DFT results

Mo<sub>2</sub>SSe<sub>3</sub>, 2D slab, uniaxial Δa/a<sub>0</sub> = +1.6%, with a the shortest lattice vector / GGA-PBEsol (remark: doubtful) / electron affinity (EA): 3.8 eV
MoWO<sub>6</sub> (P4mm), biaxially strained by +2.25% in the (001) plane / r2SCAN meta-GGA / strain perpendicular to the (001) plane: -1.943 %
PdNiSi<sub>2</sub> (P2<sub>1</sub>/m), biaxially strained by +4.5% in the (001) plane / GGA-PBE / theoretical energy band gap: 0.0 eV
Sr<sub>2</sub>NbZrO<sub>6</sub> (P4/mmm) / MACE-MPA-0 (machine-learned potential) (remark: without LO-TO splitting) / highest Γ-point phonon frequency: 653 1/cm
anatase-type ZrO<sub>2</sub> / GGA-PBE (remark: doubtful: it includes the strain energy of another functional's geometry) / ΔH<sub>f</sub>: -3.4 eV atom⁻¹ [observed: ZrO2 (baddeleyite, P21/c): formation enthalpy = -258.2 kcal/mol]
SnWO<sub>5</sub> (I4mm) / GGA-PBE / electron effective mass: 1.00 m_0
RuPt (P4/mmm), biaxially strained by -1.6% in the (001) plane / r2SCAN meta-GGA / volume per atom: 14 Å³ per atom
Sn<sub>2</sub>GeSi<sub>7</sub> (Imm2) / r2SCAN meta-GGA / maximum distance from Si to its first-shell neighbors: 2.557 Å